## cubic Zr3InB (Pm-3m, cubic)
r2SCAN results
net moment: 0.0 μB per atom

## rhombohedral Tl3Bi (R-3m, rhombohedral)
r2SCAN results
net moment: 0.0 μB per atom

## rhombohedral YZnAsO (R-3m, rhombohedral)
r2SCAN results
net moment: 0.0 μB per atom

## orthorhombic Ba2HgGe2 (Cmmm, orthorhombic)
r2SCAN results
net moment: 0.0 μB per atom

## triclinic TlGe3AsSe5 (P1, triclinic)
r²SCAN+rVV10 results
net moment: 0.0 μB per atom

## Cu3Te2Se (Pmmn)
r²SCAN+rVV10 results
net moment: 0.0 μB per atom

## orthorhombic Cs2Pb2Si4O11 (Fmm2, orthorhombic)
r2SCAN results
net moment: 0.0 μB per atom

## tetragonal BiCuOI2 (P4/nmm, tetragonal)
rev-vdW-DF2 results
net moment: 0.0 μB per atom